1. hexagonal ZrB2 (zirconium boride) [P6/mmm], Cl_i defect, at 1 bar Cl2, assuming no compound formation: RPBE on rescaled r2SCAN geometries (remark: not checked against measurements) log₁₀ solubility of Cl (Cl/host atomic ratio) at 100 °C -155.5, log₁₀ solubility of Cl (Cl/host atomic ratio) at 400 °C -88.5, log₁₀ solubility of Cl (Cl/host atomic ratio) at 800 °C -57.4
2. CoSi [P213], interstitial Cl, under 1 bar of Cl2, if no compound forms: r2SCAN+rVV10 on rescaled r2SCAN geometries (remark: not checked against measurements; the small cell strains the interstitial, raising its energy) log₁₀ solubility of Cl (Cl/host atomic ratio) at 100 °C -124.3, log₁₀ solubility of Cl (Cl/host atomic ratio) at 400 °C -71.1, log₁₀ solubility of Cl (Cl/host atomic ratio) at 800 °C -46.4
3. orthorhombic IrSi (iridium monosilicide) [Pnma], Cl_i defect, at 1 bar Cl2, assuming no compound formation: PBEsol on rescaled r2SCAN geometries (remark: not checked against measurements; the small cell strains the interstitial, raising its energy) log₁₀ solubility of Cl (Cl/host atomic ratio) at 100 °C -67.1, log₁₀ solubility of Cl (Cl/host atomic ratio) at 400 °C -39.3, log₁₀ solubility of Cl (Cl/host atomic ratio) at 800 °C -26.3
4. orthorhombic RhSi (rhodium monosilicide) [Pnma], Cl_i defect, kick-out configuration with Cl on the Si site, in equilibrium with 1 bar HCl and 1 bar H2, provided no compound precipitates: r2SCAN+rVV10 on rescaled r2SCAN geometries (remark: not checked against measurements) log₁₀ solubility of Cl (Cl/host atomic ratio) at 100 °C -84.3, log₁₀ solubility of Cl (Cl/host atomic ratio) at 400 °C -49.0, log₁₀ solubility of Cl (Cl/host atomic ratio) at 800 °C -32.5
5. V [Im-3m], Cl trapped at a vacancy, vacancies in equilibrium, under 1 bar each of HCl and H2, if no compound forms: r2SCAN+rVV10 on rescaled r2SCAN geometries (remark: not checked against measurements; run without spin, though r2SCAN would give the crystal moments) log₁₀ solubility of Cl (Cl/host atomic ratio) at 100 °C -27.4, log₁₀ solubility of Cl (Cl/host atomic ratio) at 400 °C -16.8, log₁₀ solubility of Cl (Cl/host atomic ratio) at 800 °C -11.8
6. cubic Ni3Si (trinickel silicide) [Pm-3m], Cl_i defect, HCl/H2 atmosphere at 1 bar per gas, in the absence of compound formation: r2SCAN (remark: not checked against measurements; the small cell strains the interstitial, raising its energy) log₁₀ solubility of Cl (Cl/host atomic ratio) at 100 °C -106.6, log₁₀ solubility of Cl (Cl/host atomic ratio) at 400 °C -61.0, log₁₀ solubility of Cl (Cl/host atomic ratio) at 800 °C -39.7
7. Ti2CN [I41/amd], interstitial Cl, Cl takes a site of C and pushes that atom out, under 1 bar of Cl2, if no compound forms: r2SCAN+rVV10 on rescaled r2SCAN geometries (remark: not checked against measurements; the lowest interstitial has a host atom off its site, which may take a high barrier to reach; in the undisturbed crystal it would dissolve less, bind to vacancies much more strongly and perhaps move faster; the small cell strains the interstitial, raising its energy) log₁₀ solubility of Cl (Cl/host atomic ratio) at 100 °C -93.4, log₁₀ solubility of Cl (Cl/host atomic ratio) at 400 °C -53.8, log₁₀ solubility of Cl (Cl/host atomic ratio) at 800 °C -35.3
8. Ti5Si3 [P63/mcm], interstitial Cl, under 1 bar each of HCl and H2, if no compound forms: PBEsol on rescaled r2SCAN geometries (remark: not checked against measurements; beyond the dilute limit, so only a formal value) log₁₀ solubility of Cl (Cl/host atomic ratio) at 100 °C 7.9, log₁₀ solubility of Cl (Cl/host atomic ratio) at 400 °C 1.7, log₁₀ solubility of Cl (Cl/host atomic ratio) at 800 °C -1.1
9. hexagonal V2AlC (vanadium aluminium carbide) [P63/mmc], Cl_i defect, at 1 bar Cl2, assuming no compound formation: r2SCAN+rVV10 on rescaled r2SCAN geometries (remark: not checked against measurements) log₁₀ solubility of Cl (Cl/host atomic ratio) at 100 °C -47.6, log₁₀ solubility of Cl (Cl/host atomic ratio) at 400 °C -28.8, log₁₀ solubility of Cl (Cl/host atomic ratio) at 800 °C -20.1